vdW-DF-cx predicts that IrLiSe₂ [P3̄m1] (at a pressure of 4 GPa) has a volume of 17.2 Å³ per atom.
HLE17 gives a two-dimensional structure of Cl₂NbSe₂ (uniaxially strained in-plane by +2%, normal to a shortest lattice vector) an ionization potential of 6.86 eV.
DFT-PBEsol gives NbNi₂Rh [P4/mmm] a calculated band gap of 0.00 eV.
DFT-HSE06 gives uranium diarsenide (UAs₂) [Pnma] ((100) plane strained biaxially by +3.6%, remaining dimensions unchanged) a net magnetic moment of 0.67 μB per atom.
DFT-PBEsol gives BaO₄Sn₃ [P6̄2c] a hole mass (harmonic mean over directions) of 0.801 m_e, a shear modulus (Hill average) of 22.13 GPa, a Young's modulus (Hill average) of 56.50 GPa, an elastic constant C11 of 55.50 GPa and an elastic constant C12 of 34.10 GPa.
HSE03 gives Ba₃GaIn₂Mg₃ [P6̄2m] a calculated band gap of 0.00 eV.
AK13 predicts that F₃O₃TeTl₃ [R3] has an onset of strong absorption (10 per μm) of 3.743 eV, a reflectance at 589 nm of 9.637 %, a refractive index at 589 nm of 1.900, an extinction coefficient at 589 nm of 0.000, a refractive index at 193 nm of 2.151 and an extinction coefficient at 193 nm of 0.784.
BLYP predicts that LaPtRuSi₂ [P4/nmm] has a density of states within about 0.2 eV of the Fermi level of 0.430 states/eV per atom.
HISS predicts that GaLuSn₂ [P4/nmm] has a density of states within about 0.2 eV of the Fermi level of 0.295 states/eV per atom.
DFT-PBEsol gives RhTa₂V₃ [R3̄m] a lowest optical phonon at the zone centre (negative if imaginary) of 133.7 cm⁻¹.
SCAN+rVV10 gives Zr4NiGa [P4/mcc] (at 9 GPa) a density of states within about 0.4 eV of the Fermi level of 1.097 states/eV per atom.
DFT-r2SCAN predicts that Rb2TcF6 [P-3m1] has a calculated band gap of 0.00 eV.